DFT results

Within r²SCAN, the (012) surface of pyroxene-type GaBiO3 is found to have a γ_surf of 0.65 J/m2.